According to ωB97M-V//ωB97X-D3(BJ), the gas-phase dissociative electron attachment e⁻ + TaCl2(OH) → TaCl(OH) + Cl⁻ (remark: not checked against measurements; a ground state's spin is unsure; spin-contaminated) has a thermodynamic threshold (T = 0 K) of 1.48 eV.
According to B2GP-PLYP-D3(BJ)//ωB97X-D3(BJ), the gas-phase dissociative electron attachment e⁻ + Si(NMe2)3 → Si(NMe2)2 + NMe2⁻ (remark: not checked against measurements) has a thermodynamic threshold (T = 0 K) of 1.56 eV.
At the r²SCAN-D4//ωB97X-D3(BJ) level, the electron-induced heterolytic dissociation Co(SiCl₃)(CO)₃ → Co(SiCl₃)(CO)₂⁻ + CO⁺ in the gas phase (remark: not checked against measurements; the double hybrid and the other functionals disagree) shows a thermodynamic threshold (T = 0 K) of 13.00 eV.
At the r²SCAN-D4//ωB97X-D3(BJ) level, the gas-phase dissociative electron attachment e⁻ + BCl2(OPh) → BCl(OPh)⁻ + Cl (remark: not checked against measurements) shows a thermodynamic threshold (T = 0 K) of 4.05 eV.
At the PBE0-D3(BJ)//ωB97X-D3(BJ) level, the process SiCl₄(g) + e⁻ → SiCl₃(g) + Cl⁺(g) + 2e⁻ (remark: not checked against measurements) shows a thermodynamic threshold (T = 0 K) of 17.52 eV.
According to B2GP-PLYP-D3(BJ)//ωB97X-D3(BJ), the gas-phase dissociative electron attachment e⁻ + NbBr3 → NbBr2 + Br⁻ (remark: not checked against measurements) has a thermodynamic threshold (T = 0 K) of 0.49 eV.
At the ωB97M-V//ωB97X-D3(BJ) level, the gas-phase dissociative ionization e⁻ + CHClBrI → CHClI + Br⁺ + 2 e⁻ shows a thermodynamic threshold (T = 0 K) of 14.16 eV.
At the r²SCAN-D4//ωB97X-D3(BJ) level, the gas-phase dissociative ionization e⁻ + InBr3(NHMe2) → InBr3 + HNMe2⁺ + 2 e⁻ (remark: not checked against measurements) shows a thermodynamic threshold (T = 0 K) of 9.35 eV.
At the CCSD(T)//ωB97X-D3(BJ) level, the gas-phase dissociative electron attachment e⁻ + SnCl2(NCMe) → SnCl2⁻ + MeCN (NCMe: acetonitrile) (remark: not checked against measurements) shows a thermodynamic threshold (T = 0 K) of -1.00 eV.
At the r²SCAN-D4//ωB97X-D3(BJ) level, the gas-phase dissociative ionization e⁻ + i-C3F7I → CF3CICF3 + F⁺ + 2 e⁻ (parent molecule: heptafluoro-2-iodopropane) shows a thermodynamic threshold (T = 0 K) of 21.80 eV.
According to r²SCAN-D4//ωB97X-D3(BJ), the gas-phase dissociative electron attachment e⁻ + RuMeCl → RuCl + CH3⁻ (remark: not checked against measurements; a ground state's spin is unsure) has a thermodynamic threshold (T = 0 K) of 2.42 eV.
At the B2GP-PLYP-D3(BJ)//ωB97X-D3(BJ) level, the electron-induced heterolytic dissociation Pt(CO)₂(PH₃) → Pt(CO)₂⁻ + PH₃⁺ in the gas phase (remark: not checked against measurements) shows a thermodynamic threshold (T = 0 K) of 9.79 eV.
According to B2GP-PLYP-D3(BJ)//ωB97X-D3(BJ), the gas-phase dissociative electron attachment e⁻ + GeH2(NMe2)2 → GeH(NMe2)2⁻ + H (remark: not checked against measurements) has a thermodynamic threshold (T = 0 K) of 1.77 eV.
According to PBE0-D3(BJ)//ωB97X-D3(BJ), the gas-phase dissociative electron attachment e⁻ + SiMeF3 → SiMeF2⁻ + F (remark: not checked against measurements) has a thermodynamic threshold (T = 0 K) of 5.31 eV.
According to r²SCAN-D4//ωB97X-D3(BJ), the gas-phase dissociative electron attachment e⁻ + BOCl2 → BCl2 + O⁻ (remark: not checked against measurements) has a thermodynamic threshold (T = 0 K) of 4.38 eV.
At the r²SCAN-D4//ωB97X-D3(BJ) level, the gas-phase dissociative electron attachment e⁻ + Ti(MeCp)I3 → TiI3 + MeCp⁻ (remark: not checked against measurements) shows a thermodynamic threshold (T = 0 K) of 1.79 eV.
At the PBE0-D3(BJ)//ωB97X-D3(BJ) level, the reaction TaFCl₄(g) + e⁻ → TaCl₄(g) + F⁻(g) (remark: not checked against measurements) shows a thermodynamic threshold (T = 0 K) of 2.02 eV.
At the r²SCAN-D4//ωB97X-D3(BJ) level, the reaction CH₂ClCH₂Cl(g) + e⁻ → CH₂ClCH₂⁺(g, rearranged) + Cl⁻(g) + e⁻ (parent molecule: 1,2-dichloroethane) (remark: not checked against measurements) shows a thermodynamic threshold (T = 0 K) of 7.51 eV.
At the CCSD(T)//ωB97X-D3(BJ) level, the gas-phase electron–ZnBr₂ collision process yielding the ZnBr⁺ fragment ion, a neutral Br atom and 2 free electrons (remark: not checked against measurements) shows a thermodynamic threshold (T = 0 K) of 12.54 eV.
At the PBE0-D3(BJ)//ωB97X-D3(BJ) level, the gas-phase dissociative electron attachment e⁻ + ZrCpMe → ZrMe⁻ + Cp (remark: not checked against measurements) shows a thermodynamic threshold (T = 0 K) of 3.92 eV.
At the ωB97M-V//ωB97X-D3(BJ) level, the gas-phase dissociative electron attachment e⁻ + ZnMe(OMe) → Zn(OMe) + CH3⁻ (remark: not checked against measurements) shows a thermodynamic threshold (T = 0 K) of 3.20 eV.
At the ωB97M-V//ωB97X-D3(BJ) level, the gas-phase dissociative electron attachment e⁻ + Mo(OEt) → Mo⁻ + OEt (remark: not checked against measurements; a structure keeps a stray imaginary mode) shows a thermodynamic threshold (T = 0 K) of 2.37 eV.
According to B2GP-PLYP-D3(BJ)//ωB97X-D3(BJ), the gas-phase dissociative electron attachment e⁻ + MoCpH(CO)2 → MoCpH(CO)⁻ + CO (remark: not checked against measurements; a ground state's spin is unsure) has a thermodynamic threshold (T = 0 K) of 0.80 eV.
According to r²SCAN-D4//ωB97X-D3(BJ), the gas-phase dissociative electron attachment e⁻ + Ta(NMe2) → Ta + NMe2⁻ (remark: not checked against measurements; an atom's spin-orbit lowering may be too small) has a thermodynamic threshold (T = 0 K) of 3.30 eV.
At the r²SCAN-D4//ωB97X-D3(BJ) level, Cl⁻ formation from gaseous TaCl₃ by electron-induced ion-pair dissociation, leaving TaCl₂⁺ (remark: not checked against measurements; a ground state's spin is unsure) shows a thermodynamic threshold (T = 0 K) of 9.04 eV.
According to ωB97M-V//ωB97X-D3(BJ), the gas-phase dissociative ionization e⁻ + YCl2(NHMe) → YCl2⁺ + NHMe + 2 e⁻ (remark: not checked against measurements) has a thermodynamic threshold (T = 0 K) of 10.60 eV.
According to r²SCAN-D4//ωB97X-D3(BJ), the gas-phase dissociative ionization e⁻ + MgH(OiPr) → Mg(OiPr)⁺ (rearranged) + H + 2 e⁻ (remark: not checked against measurements) has a thermodynamic threshold (T = 0 K) of 9.95 eV.
According to r²SCAN-D4//ωB97X-D3(BJ), the Sn⁺ + I + 2e⁻ channel of gas-phase SnI electron ionization (remark: not checked against measurements) has a thermodynamic threshold (T = 0 K) of 10.11 eV.
At the r²SCAN-D4//ωB97X-D3(BJ) level, the gas-phase dissociative ionization e⁻ + BuPO3H2 → CH2CH2P(O)(OH)2⁺ (rearranged) + C2H5 + 2 e⁻ (parent molecule: butylphosphonic acid) (remark: not checked against measurements) shows a thermodynamic threshold (T = 0 K) of 11.07 eV.
According to r²SCAN-D4//ωB97X-D3(BJ), the gas-phase dissociative electron attachment e⁻ + Nb(NtBu)Br → NbBr + NtBu⁻ (remark: not checked against measurements) has a thermodynamic threshold (T = 0 K) of 5.01 eV.
According to PBE0-D3(BJ)//ωB97X-D3(BJ), the gas-phase dissociative ionization e⁻ + AlMe2(PH3) → AlMe(PH3)⁺ + CH3 + 2 e⁻ (remark: not checked against measurements) has a thermodynamic threshold (T = 0 K) of 8.78 eV.
At the ωB97M-V//ωB97X-D3(BJ) level, the gas-phase ion-pair formation e⁻ + Co(NH2)(chd) → Co(NH2)⁻ + chd⁺ + e⁻ (chd: 1,3-cyclohexadiene) (remark: not checked against measurements; a ground state's spin is unsure) shows a thermodynamic threshold (T = 0 K) of 8.79 eV.